Simulation summary

A sheet of ordered GaTe₀.₅Se₀.₅ in P6₃mc (thickness of 2 layers) was studied in r2SCAN+D3(BJ) (remark: doubtful), where its CBM depth below vacuum equals 3.71 eV.
Within SevenNet-0 (machine-learned potential), a sheet of HfZr₂Sn₃Se₁₂ is found to have a ΔEf of -0.87 eV per atom.